First-principles data

cubic Laves phase SrIr$_{2}$ by r2SCAN meta-GGA -> length of lattice vector a 7.711 Å [measured: a = 7.7 Å (C15)]